Computed values

r²SCAN+rVV10 run on (101) surface of α-cristobalite SiO2 with 4.9 Q³ silanols/nm², band of the Y-O stretch of OH bonded to Y (one mode per cell) at the reacting site before the step Y-O-H* + HfCl4 → Y-O-HfCl3* + HCl (earlier: YCp3 binds at O-H and loses Cp as CpH, then H2O replaces the grafted group's Cp with OH, releasing CpH (twice)), slab model with a cell area of 1.6 nm² (remark: not checked against measurements; one OH had gained or lost an atom beforehand, which the equation doesn't show; noisy force constants; less sure, as it couples to atoms that were held) finished: IR band intensity per simulation cell (electric field along the surface normal) = 130 km/mol